Task: estimate the ωB97M-V/C-PCM//B3LYP-D4 result for the aqueous cleavage of the Si-Si bond of SiH2-SiH2 in the ring SiH2(SiH2)3 (a cluster model of amorphous silicon) by F⁻ (3 further explicit waters, etchant at 1 mol/L, an alternative to the lowest path found, associative path) (remark: this method missed its lab check).
Answer: largest free energy barrier at 25 °C measured from the reactants or any preceding minimum 46.6 kJ/mol

Q: What does HSE06 hybrid DFT give for interstitial O2 in an amorphous In–Ga–Zn oxide with atomic ratio In:Ga:Zn = 3:2:1 (at a site beside a void where it rests at charge 0 as a triplet O2 molecule, with O bonded to no metal, and O bonded to no metal, Fermi level at the conduction band minimum, against O2 gas) (remark: a learned potential made the glass; not checked against measurements, and a related check on crystals missed; without dispersion; one site in one model)?
A: The E_form, charge state 0 is 1.37 eV, the E_form, charge state -1 is 0.78 eV and the E_form, charge state -2 is 0.85 eV.

Task: estimate the r2SCAN meta-GGA result for an O atom (bonded to 2 In and 1 Zn at 1.99 to 2.05 Å) in amorphous InGaZnO4 (cooled at 3 K/ps) (defect-free, quenched sample 2) (remark: such values missed their lab check; a learned potential made the glass).
Answer: ¹⁷O quadrupole coupling constant (C_Q) 4.17 MHz and EFG asymmetry parameter η 0.74

Q: What does r2SCAN meta-GGA give for a free-standing (110) slab, 3.04 nm thick, of nickel monoaluminide (NiAl) (space group No. 221) (15 atomic layers, with 8.6 N atoms/nm² adsorbed in an ordered layer on the top face, 300 K, current along [001], by projection on atomic spheres) (remark: the adsorbed layer is unstable against desorbing as molecules)?
A: The fraction of the ballistic conductance carried by surface states (more than 75% of their weight within 5 Å of the surface) is 5 %.

Task: estimate the PBEsol on rescaled r2SCAN geometries result for F at an interstitial site in dipalladium silicide (Pd2Si) (space group No. 189) (under 1 bar each of HF and H2, if no compound forms) (remark: not checked against measurements).
Answer: log10 of the equilibrium concentration of dissolved F in atoms per host atom at 100 °C -32.6, log10 of the equilibrium concentration of dissolved F in atoms per host atom at 400 °C -20.1 and log10 of the equilibrium concentration of dissolved F in atoms per host atom at 800 °C -14.3

Task: estimate the r2SCAN+rVV10 result for a pseudomorphic Pt overlayer on Au(111).
Answer: equibiaxial mismatch strain εxx = εyy relative to the film's own fcc (111) (tensile > 0) 4.5 %

Task: estimate the transition-state theory on ωB97M-V//r2SCAN+rVV10 result for the reaction O-H* + Hf(NMe2)4 → O-Hf(NMe2)3* + HNMe2 (Hf(NMe2)4 = tetrakis(dimethylamido)hafnium) at a full inhibitor layer of aniline (bound by aniline + OH* → C6H6N* + H2O; 2.3 per nm²), less one molecule per cell, on hydroxylated (-111) surface of monoclinic ZrO2, with 4.5 bridging OH groups per nm² (1.33 nm² cell, gas at 10 Pa) (remark: not checked against measurements; other bonds change too; with estimated vibrations).
Answer: log10 of the reverse rate constant in s⁻¹ at 250 °C 12.6 and log10 of the probability of reaction per gas-surface collision at 250 °C 0.0

Q: What does BEEF-vdW on rev-vdW-DF2 geometries give for an ordered monolayer of the phosphonic acid C18H39O3P (R-PO(OH)2 → RPO3* + H2, R = octadecyl) on clean W(110) single-crystal surface (4.04 molecules per nm², 2 per cell) (remark: this kind of calculation missed its lab check; such changes were mostly too negative)?
A: The work function shift relative to the uncoated surface is -1.58 eV.

Q: What does rev-vdW-DF2 give for an ordered monolayer of the alkyne C10H18 (R-C≡CH → RCC* + ½ H2, R = octyl) on clean Mo(110) single-crystal surface (4.09 molecules per nm², 2 per cell) (remark: this kind of calculation missed its lab check; such changes were mostly too negative)?
A: The work function shift relative to the uncoated surface is -0.86 eV.

Q: What does r2SCAN+rVV10 give for P21/c Hf0.5Zr0.5O2 with 37.5% of the cations replaced by Ti (stress-free, one quasi-random Ti12Hf10Zr10O64 cell)?
A: The mean static dielectric constant at fixed strain is 24.8, the smallest eigenvalue of the static εr tensor at zero strain change is 17.8, the intermediate principal low-frequency dielectric constant at constant strain, ionic plus electronic is 25.0 and the greatest principal value of the static relative permittivity tensor at zero strain change is 31.6.

Task: estimate the r2SCAN meta-GGA result for Zn-Hf codoped zincblende GaN with 8.33% and 8.33% of the cations replaced, respectively (stress-free, one quasi-random Ga40Zn4Hf4N48 cell) (remark: not checked against measurements).
Answer: energy relative to the wurtzite-type (B4) structure 8.3 meV per formula unit

Q: What does r2SCAN+rVV10 give for the etch step (*Ge)Si(OH)3 + H2O(g) → *GeH + Si(OH)4(g) (H2O breaking the last Si-Ge back bond; once the site has reacted with 2 H2O) on H/Si0.5Ge0.5(100)-(2×1) at a coverage of one H on each dimer atom (at the Si that starts bonded to O at 1.63, O at 1.64, O at 1.64 and Ge at 2.39 Å, whose 2.39 Å bond breaks, 1.22 nm² cell) (remark: its k-points omit Γ, so the gap may be too wide; may include the relief of strain in an etched pit; one random arrangement of the alloy)?
A: The E_HOMO of the reacted slab (E_vac = 0, any gas product removed) is -5.09 eV and the vacuum-referenced energy of the slab's lowest unoccupied state after reaction and desorption of any volatile product is -3.29 eV.

Q: What does LAK + Boltzmann transport with a constant mean free path give for Zr2Al3 (space group Fdd2) (r2SCAN structure, axes c < a < b) (remark: not checked against measurements)?
A: The orbital contribution to the transverse MR ratio (3-axis avg., B·λ = 100 T·nm) is 1.5 %, the orbital contribution to the transverse MR ratio (3-axis avg., B·λ = 1000 T·nm) is 42 %, the three-axis-averaged longitudinal orbital magnetoresistance at Bλ = 100 T·nm is 0.51 % and the three-axis-averaged longitudinal orbital magnetoresistance at Bλ = 1000 T·nm is 15 %.

Q: What does CCSD(T)//PBE0-D3(BJ) give for the gas-phase reaction AlH2Cp → AlHCp + H (remark: not checked against measurements)?
A: The enthalpy change for the reaction at 298 K is 333.2 kJ/mol.

Q: What does DFT-LDA give for Al–Gd co-doped polar o-phase ZrO2 (Pca2_1) with Al on 3.12% and Gd on 3.12% of cation sites, compensated by vacancies on 1.56% of O sites (stress-free, one quasi-random Zr30AlGdO63 cell, single domain, axis 1 the long one and 3 along the polarization as counted from fluorite) (remark: not checked against measurements)?
A: The elastic tensor component C11 is 359 GPa, the elastic tensor component C22 is 380 GPa, the elastic tensor component C33 is 370 GPa, the elastic tensor component C23 is 131 GPa, the elastic tensor component C13 is 119 GPa and the elastic tensor component C12 is 150 GPa.

Q: What does B2GP-PLYP-D3(BJ)//ωB97X-D3(BJ) give for gaseous MoCl3I (name: trichloroiodomolybdenum) (remark: the singlet is spin-contaminated, so the true gap is probably about twice this)?
A: The electronic energy of the singlet state with respect to the triplet state is 0.34 eV.

Q: What does r2SCAN with semicore states give for an O atom (bonded to 3 In and 1 Ga at 1.95 to 2.44 Å) in amorphous indium gallium zinc oxide with an atomic ratio of In:Ga:Zn = 2:1:1 (defect-free, quenched sample 4) (remark: such values missed their lab check; a learned potential made the glass)?
A: The ¹⁷O quadrupole coupling constant (C_Q) is 3.10 MHz.

Task: estimate the B2GP-PLYP-D3(BJ)//ωB97X-D3(BJ) result for the gas-phase dissociative ionization e⁻ + RuBr2(CO)4 → RuBr(CO)4 + Br⁺ + 2 e⁻ (remark: not checked against measurements).
Answer: thermochemical onset at 0 K 14.33 eV

Q: What does HSE06 on r2SCAN+rVV10 geometries give for antipolar orthorhombic (Pbca) HfO2 with Cd on 3.12% of the cation sites and compensating vacancies on 1.56% of the O sites (stress-free, one quasi-random Hf31CdO63 cell) (remark: not checked against measurements)?
A: The computed energy band gap (counting any defect levels) is 4.86 eV.

Task: estimate the RPBE//rev-vdW-DF2 result for the reaction RhCl(CO)2* → RhCl(CO)* + CO* on Rh(111) precovered with 6.0 CH3 per nm² (1.01 nm² cell) (remark: the barrier may be too high, as the path starts above the reactants' lowest state; the layer rearranges into a higher form than its reference, and a lower one may exist; the search may have missed a lower arrangement of the layer).
Answer: energy barrier for the surface reaction from the adsorbed initial state 0.59 eV, ETS − E(gas-phase reactant) -0.41 eV and coverage-induced shift of the transition-state energy from its clean-surface value, both relative to the gas phase 1.25 eV

Task: estimate the PBEsol ΔSCF on r2SCAN+rVV10 geometries result for an F atom (bonded to Si of the surface) of reacted BF3 (split into BF2 (on O) and F (on Si)) on dried amorphous SiO2, with strained, exposed Si and 1.4 free OH per nm² (coverage 0.69 per nm²) (remark: its lab check passed, but had no case like this; one small patch, and a learned potential made the glass; the surface is metastable, as it has a lower form; other products may be lower).
Answer: F 1s binding energy (referenced to the vacuum level of the adsorbate-free surface, calibrated to one measured line) 692.69 eV

Task: estimate the r2SCAN+rVV10 result for Sn substituting for O in free-standing monolayer SnO (remark: the same atoms are lower as another defect; such values missed their lab check).
Answer: charge-state transition level (+/0) referenced to the VBM 1.01 eV, charge-state transition level (+/0) under the CBM 2.41 eV, (+1/0) transition level referenced to vacuum -4.84 eV, charge-state transition level (0/-) referenced to the VBM 2.13 eV, charge-state transition level (0/-) under the CBM 1.28 eV and (0/-1) transition level referenced to vacuum -3.72 eV

Task: estimate the r2SCAN+rVV10 result for SiBr4 on fluorinated m-HfO2(-111), surface F density 18.3 × 10¹⁴ cm⁻² (coverage 0.76 per nm², intact) (remark: the surface is metastable, as it has a lower form).
Answer: deformation energy of the surface 0.02 eV, adsorbate strain energy (distortion/interaction analysis) 0.01 eV, interaction energy (E_int) of the distorted fragments, adsorbate and surface -0.55 eV, nonlocal dispersion contribution to the adsorption energy -0.39 eV, change in zero-point energy upon adsorption 0.01 eV and highest harmonic wavenumber of the adsorbate 495 cm-1

Task: estimate the CCSD(T)//PBE0-D3(BJ) result for the gas-phase reaction GaCl2(NMe2) → GaHCl2 + MeN=CH2 (remark: not checked against measurements).
Answer: ΔH(298 K) of reaction 133.0 kJ/mol

Q: What does r2SCAN+rVV10 give for a Si dangling bond (backed by three Si, a centre of the Pb family) near the interface of Si4O5N2/Si(001) (0.9 Å into the Si from interface 1, total charge 0, reaction: Si• + H2 → Si-H + H) (remark: one path at one site in one model; the released atom ends up bonded, not free; the same calculation in HSE06 missed its lab check)?
A: The saddle-point energy relative to the neutral dangling bond and H2 at infinite separation is 0.77 eV, the relative energy of the final state (zero: separated neutral dangling bond and H2 gas molecule) is 0.47 eV and the reaction energy for infinitely separated reactants and products is 1.44 eV.

Task: estimate the RPBE//rev-vdW-DF2 result for the surface reaction Al(CH3)2F_ads → Al(CH3)F_ads + CH3_ads on Al3Ta(110), Al termination (remark: this method puts whole depositions too far uphill).
Answer: reaction energy at infinite separation of the adsorbed species 0.12 eV

Q: What does HSE06 hybrid DFT give for interstitial-type O defect near the boundary of non-crystalline Al2O3 on non-crystalline InGaZnO4 (3.9 Å into the amorphous InGaZnO4 from interface 1, bonded to 1 Ga + 2 O at charge +2, bonded to 1 Ga + 2 In at charge -2) (remark: one site in one model; the glass itself may hold the carrier; this method missed its lab check)?
A: The 0/-2 CTL referenced to the VBM of amorphous InGaZnO4 is 1.75 eV, the EC − Et (0/-2, a-InGaZnO4) is 0.87 eV, the 0/-2 CTL referenced to the VBM of amorphous Al2O3 is 1.33 eV and the EC − Et (0/-2, a-Al2O3) is 4.11 eV.

Task: estimate the rev-vdW-DF2 result for Al(CH3)2Cl* dissociation to Al(CH3)2* + Cl* on the RhAl(110) surface exposing both Al and Rh (remark: this method missed its lab check).
Answer: energy barrier for the surface reaction from the adsorbed initial state 0.09 eV and ETS − E(gas-phase reactant) -1.53 eV

Task: estimate the r2SCAN+rVV10 result for NaCl-type Ga0.75Sc0.25N with Al substituting 8.33% of the cations (stress-free, one quasi-random Ga32Sc12Al4N48 cell).
Answer: a 4.276 Å

Task: estimate the HSE06 on r2SCAN+rVV10 geometries result for P21/c-phase ZrO2 doped with tin (3.12% of cations) and containing uncompensated oxygen vacancies (3.12% of oxygen sites) (stress-free, one quasi-random Zr31SnO62 cell) (remark: not checked against measurements).
Answer: E_HOMO − E_HOMO(polar Pca2_1 phase), anion-aligned -0.15 eV and conduction-band-minimum shift from the polar Pca21 phase's value, anion-aligned -0.05 eV

Q: What does RPBE//rev-vdW-DF2 give for HF adsorbed on Ir(211) already carrying 12.8 F adatoms per square nanometre (1.09 nm² cell) (remark: the same calculation in rev-vdW-DF2 missed its lab check on clean surfaces; the layer rearranges into a higher form than its reference, and a lower one may exist; an adsorbed state may be short-lived; it binds differently on the clean surface)?
A: The change in adsorption energy relative to the clean surface (positive = weaker binding) is 0.35 eV.

Q: What does r2SCAN meta-GGA give for an ordered substitutional alloy with B occupying 1/8 of the Si sites in elemental silicon (Si) (space group No. 227) (neutral Si7B cell of symmetry P-43m, in shear on (111) along [11-2], other stresses relaxed)?
A: The energy increase ΔE relative to the unsheared crystal at 21% shear strain is 106.7 meV atom⁻¹, the energy increase ΔE relative to the unsheared crystal at 24.5% shear strain is 143.4 meV atom⁻¹, the energy increase ΔE relative to the unsheared crystal at 28% shear strain is 182.0 meV atom⁻¹, the energy increase ΔE relative to the unsheared crystal at 31.5% shear strain is 221.3 meV atom⁻¹, the energy increase ΔE relative to the unsheared crystal at 35% shear strain is 263.7 meV atom⁻¹ and the energy increase ΔE relative to the unsheared crystal at 36.8% shear strain is 284.9 meV atom⁻¹.